crystal; space group; case; functional; work function [eV]
vanadium iridium carbide (V₂IrC); R3m, rhombohedral; (112̄0)-oriented surface, film 7.1 angstroms in thickness; GGA-PBEsol; 4.21
Y6Ga2Al; P-62m; (10-10) surface, 13.5 Å film; HSE12s; 2.77